Simulation summary

We ran HSE06 hybrid DFT on LaGa2 in No. 191 (ε_[1-100] = +2%, uniaxial) and found that its softest optical mode frequency at q = 0 (negative if unstable) is 60.83 cm^-1.
When HfTiLiCuSn4 in No. 25 is calculated with PET-OMat-S (machine-learned potential), the softest optical mode frequency at q = 0 (negative if unstable) is 60.88 cm^-1.
We ran DFT (PBEsol) on Ti3Ge in No. 223 and found that its softest optical mode frequency at q = 0 (negative if unstable) is 135.5 cm^-1, its reflectance at 589 nm is 54.95 %, its index of refraction n for 589 nm light is 2.141, its index of refraction n for 193 nm light is 1.887 and its extinction coefficient k at 193 nm is 2.511.
When Mg2YAsO6 in R3 is calculated with SevenNet-l3i5 (machine-learned potential), the softest optical mode frequency at q = 0 (negative if unstable) is 160.3 cm^-1.
When Au3BiTe4 in No. 12 is calculated with PET-OMat-S (machine-learned potential), the softest optical mode frequency at q = 0 (negative if unstable) is -58.65 cm^-1.
When Mn6CoPtNi4 in No. 38 is calculated with PET-OMat-S (machine-learned potential), the softest optical mode frequency at q = 0 (negative if unstable) is 101.9 cm^-1.
We ran CHGNet 0.3.0 (machine-learned potential) on hcp Ru in P63/mmc (+0.8% biaxial strain in the (0001) plane) and found that its softest optical mode frequency at q = 0 (negative if unstable) is 87.31 cm^-1.
We ran HSE06+D3(BJ) on C18H10Te2 in P21/c and found that its softest optical mode frequency at q = 0 (negative if unstable) is 28.35 cm^-1.
We ran MACE-MPA-0 (machine-learned potential) on BaMnSb2O8 in C2/m and found that its softest optical mode frequency at q = 0 (negative if unstable) is 27.78 cm^-1.
We ran MACE-MPA-0 (machine-learned potential) on MgNi2B2 in No. 139 and found that its softest optical mode frequency at q = 0 (negative if unstable) is 178.4 cm^-1.
We ran MACE-MPA-0 (machine-learned potential) on Sc2AsBi in No. 123 and found that its softest optical mode frequency at q = 0 (negative if unstable) is 56.48 cm^-1.
When K2BaTa2O7 in No. 139 is calculated with DFT-LDA, the softest optical mode frequency at q = 0 (negative if unstable) is 71.98 cm^-1.
When C10H2F2O2S2 in No. 15 is calculated with rVV10, the softest optical mode frequency at q = 0 (negative if unstable) is 21.13 cm^-1.
When U2N2Se in No. 164 is calculated with MACE-MPA-0 (machine-learned potential), the softest optical mode frequency at q = 0 (negative if unstable) is 88.67 cm^-1.
We ran r2SCAN meta-GGA on AlB2-type NbB2 in P6/mmm and found that its softest optical mode frequency at q = 0 (negative if unstable) is 427.4 cm^-1.
When CS14 in No. 166 (under 1 GPa pressure) is calculated with HSE06+D3, the softest optical mode frequency at q = 0 (negative if unstable) is 30.83 cm^-1.
We ran DFT (PBEsol) on Pt7In in No. 225 and found that its softest optical mode frequency at q = 0 (negative if unstable) is 80.36 cm^-1.
When WRh4 in I4/m is calculated with SevenNet-l3i5 (machine-learned potential), the softest optical mode frequency at q = 0 (negative if unstable) is 105.5 cm^-1.
We ran HSE06 hybrid DFT on rock salt YN ((110) in-plane biaxial strain of -0.8%) and found that its softest optical mode frequency at q = 0 (negative if unstable) is 212.2 cm^-1.
When Ca2IrGaO6 in No. 12 is calculated with MACE-MPA-0 (machine-learned potential), the softest optical mode frequency at q = 0 (negative if unstable) is 92.23 cm^-1.
When BaSBr in No. 12 is calculated with DFT (PBEsol), the softest optical mode frequency at q = 0 (negative if unstable) is 20.13 cm^-1, the mean clamped-ion dielectric constant is 4.249 and the long-wavelength index of refraction (isotropic average) is 2.061.
When Cd4Zn3S2Se5 in R3m is calculated with PET-OMat-S (machine-learned potential), the softest optical mode frequency at q = 0 (negative if unstable) is -130.2 cm^-1.
When Al5MoRh4 in No. 123 is calculated with DFT (PBEsol), the softest optical mode frequency at q = 0 (negative if unstable) is 79.74 cm^-1.
We ran PET-OMAD-S (machine-learned potential) on Ag3Zn in No. 221 and found that its softest optical mode frequency at q = 0 (negative if unstable) is 106.8 cm^-1.
We ran PET-OMAD-S (machine-learned potential) on BeMg3S2Se2 in No. 160 and found that its softest optical mode frequency at q = 0 (negative if unstable) is 39.08 cm^-1.
When Ba4Cu in No. 43 is calculated with MACE-MPA-0 (machine-learned potential), the softest optical mode frequency at q = 0 (negative if unstable) is 28.58 cm^-1.
We ran SevenNet-0 (machine-learned potential) on Lu2Nb2SiO9 in C2/m and found that its softest optical mode frequency at q = 0 (negative if unstable) is -93.52 cm^-1.
We ran PET-OMat-S (machine-learned potential) on Cu3AsSSe3 in Cm and found that its softest optical mode frequency at q = 0 (negative if unstable) is 65.85 cm^-1.
When TiPt2Al in P4/mmm is calculated with EAM (force field) (remark: doubtful: it relaxed to a cell whose proportions differ from the given one's by over 8%), the softest optical mode frequency at q = 0 (negative if unstable) is 63.64 cm^-1.
We ran MACE-MPA-0 (machine-learned potential) on CaAg6Ge2 in P4/mmm and found that its softest optical mode frequency at q = 0 (negative if unstable) is 57.26 cm^-1.
We ran DFT (PBEsol) on Pt2PbGe2 in No. 194 and found that its softest optical mode frequency at q = 0 (negative if unstable) is 33.68 cm^-1.
We ran SevenNet-l3i5 (machine-learned potential) on MnFe3Co in No. 107 (remark: doubtful: it relaxed to a cell whose proportions differ from the given one's by over 8%) and found that its softest optical mode frequency at q = 0 (negative if unstable) is 138.1 cm^-1.